Formula  Symmetry  System  Method  Remark  Result
cubic ZnS  -  pair made of an Al-on-Zn substitution and a Zn vacancy defect (AlZn–VZn), in the q = -1 charge state  DFT-r2SCAN  such values missed their lab check, which had only other elements  ΔEB(S 2p) w.r.t. perfect bulk (initial-state approx., 1 atom, 1.3 Å from defect center) -0.84 eV; initial-state chemical shift of the S 2p binding energy with respect to the defect-free host, averaged over 2 atoms located 2.9 Å from the center of the defect -1.29 eV; initial-state chemical shift of the S 2p binding energy with respect to the defect-free host, averaged over 2 atoms located 3.0 Å from the center of the defect -0.03 eV; initial-state chemical shift of the Zn 2p binding energy with respect to the defect-free host, averaged over 2 atoms located 3.2 Å from the center of the defect -0.40 eV; initial-state chemical shift of the Zn 2p binding energy with respect to the defect-free host, averaged over 2 atoms located 3.3 Å from the center of the defect -0.48 eV; ΔEB(S 2p) w.r.t. perfect bulk (initial-state approx., 1 atom, 3.9 Å from defect center) -1.36 eV
2H-MoS2  P63/mmc, hexagonal  pair made of a Se-on-S substitution and a Ti-on-Mo substitution (SeS–TiMo), 2H stacking, cell parameters taken from experiment, defect charge -2  DFT-r2SCAN  such values missed their lab check, which had only other elements  initial-state chemical shift of the S 2p binding energy with respect to the defect-free host, averaged over 3 atoms located 2.5 Å from the center of the defect -1.32 eV; initial-state chemical shift of the Mo 3d binding energy with respect to the defect-free host, averaged over 2 atoms located 2.6 Å from the center of the defect -1.02 eV; initial-state ΔEB(S 2p) w.r.t. perfect crystal (avg. of 2 atoms at r = 3.4 Å from defect center, lower-valued of 2 site types at this r) -1.34 eV; average initial-state S 2p core-level shift (CLS, binding-energy scale) from pristine bulk for 2 atoms in the shell 3.4 Å from the defect center, higher in value of the shell's 2 environments -0.76 eV; initial-state chemical shift of the Mo 3d binding energy with respect to the defect-free host, averaged over 2 atoms located 3.4 Å from the center of the defect -0.95 eV; initial-state chemical shift of the S 2p binding energy with respect to the defect-free host, averaged over 2 atoms located 4.1 Å from the center of the defect -0.69 eV